DFT results

* AlAsInP (I2₁2₁2₁, #24), neutral Fᵢ center, 32-atom cell, from the pure elements: r2SCAN ΔE_f -2.06 eV
* Al₂As₅GaIn₂ (Imm2, #44), neutral Al_In center (site 1 of 2), 30-atom cell, from the pure elements: PBEsol ΔE_f -0.51 eV
* CdS₆Se₂Zn₇ (P1, #1), neutral V_S center (site 1 of 6), 32-atom cell, from the pure elements: r²SCAN+D3(BJ)-ATM (remark: doubtful: it includes the strain energy of another functional's geometry) ΔE_f 3.61 eV
* Br₅Cs₂ITi (I4mm, #107), neutral V_Cs center, 36-atom cell, from the pure elements: HSE06 (remark: doubtful: it includes the strain energy of another functional's geometry) ΔE_f 5.05 eV
* Co₄Hf₃Zr (R-3m, #166), neutral V_Hf center (site 1 of 2), 32-atom cell, from the pure elements: PET-OMat-S (machine-learned potential) ΔE_f 2.30 eV
* CdPbS₃Sn (P3m1, #156), neutral Cd_Pb center, 24-atom cell, from the pure elements: PBEsol ΔE_f 0.14 eV
* Ga₂In₃P₅ (C2, #5), neutral Ga_P center (site 3 of 3), 30-atom cell, from the pure elements: r²SCAN-L (remark: doubtful: it includes the strain energy of another functional's geometry) ΔE_f 2.52 eV
* Cu₁₅Ni (P-6m2, #187), neutral Oᵢ center, 48-atom cell, Cu-rich: r²SCAN+rVV10 ΔE_f -0.20 eV
* Au₂Cu₃InSn₆ (Cm, #8), neutral V_Sn center (next to 2 Au, 3 Cu, 1 In and 3 Sn), 36-atom cell, from the pure elements: BEEF-vdW (remark: doubtful: it includes the strain energy of another functional's geometry) ΔE_f -0.49 eV
* V3Pd2 (I4/mmm), neutral Pd vacancy, 25-atom cell, V-rich: rev-vdW-DF2 (remark: doubtful: it includes the strain energy of another functional's geometry) ΔE_f 1.49 eV
* Nb3Mo2 (I4/mmm), neutral Nb vacancy (14-fold site), 25-atom cell, Mo-rich: rev-vdW-DF2 (remark: doubtful: it includes the strain energy of another functional's geometry) ΔE_f 3.90 eV
* CsIn5S8 (C2/m), neutral S vacancy (site 2 of 4), 28-atom cell, from the pure elements: r²SCAN+D3(BJ) ΔE_f 2.54 eV
* AlCoNb (Amm2, #38), neutral V_Co center (site 1 of 3), 36-atom cell, from the pure elements: vdW-DF-C09 (remark: doubtful: it includes the strain energy of another functional's geometry) ΔE_f 2.53 eV
* C₂CuNZr₄ (R-3m, #166), neutral Cu_N center, 32-atom cell, from the pure elements: r²SCAN+D3(BJ)-ATM ΔE_f 5.74 eV
* ScNbPd14 (P4/mmm), neutral Pd vacancy (site 1 of 5), 32-atom cell, from the pure elements: r2SCAN ΔE_f 1.41 eV
* Ag₃BiCa₄ (R-3m, #166), neutral Bi_Ca center (next to 5 Ag, 3 Bi and 6 Ca), 32-atom cell, from the pure elements: PBEsol ΔE_f 1.09 eV
* Cd₂STe (I-42d, #122), neutral Cdᵢ center, 40-atom cell, from the pure elements: PET-MAD-S 1.6 (machine-learned potential) ΔE_f 2.01 eV
* Ga₃InS₄ (R3m, #160), neutral In_S center (site 2 of 4), 32-atom cell, from the pure elements: PBEsol+D3 (remark: doubtful: it includes the strain energy of another functional's geometry) ΔE_f 2.87 eV
* Ca4Cu3Zn (Pmm2), neutral Zn vacancy, 32-atom cell, from the pure elements: HSE06 (remark: doubtful: it includes the strain energy of another functional's geometry) ΔE_f 0.72 eV
* Ba2Mg3Al (R-3m), neutral Ba-on-Mg antisite, 24-atom cell, from the pure elements: r2SCAN ΔE_f 0.62 eV
* Ga₅In₃S₂Se₆ (Pm, #6), neutral V_Se center (site 5 of 6), 32-atom cell, from the pure elements: MACE-MPA-0 (machine-learned potential) (remark: doubtful: it includes the strain energy of another functional's geometry) ΔE_f 1.76 eV
* KTeOF3 (P21), neutral F vacancy (site 1 of 3), 24-atom cell, from the pure elements: PBEsol ΔE_f 4.25 eV
* Hg₃MgTe₆Zn₂ (P3m1, #156), neutral Hgᵢ center, 36-atom cell, from the pure elements: r2SCAN (remark: doubtful: it includes the strain energy of another functional's geometry) ΔE_f 1.66 eV
* Zr2Zn3 (P4/mbm), neutral Zr interstitial, 30-atom cell, Zr-rich: WC (remark: doubtful: it includes the strain energy of another functional's geometry) ΔE_f 0.40 eV